DFT results

Crystal; Symmetry; Functional; Remark; Formation energy referenced to the Pmn21 phases of MgCu2SiSe4 and CdCu2SiSe4 [meV atom⁻¹]
MgCdCu4Si2Se8; Pm; MS2; doubtful: it includes the strain energy of another functional's geometry; 0.084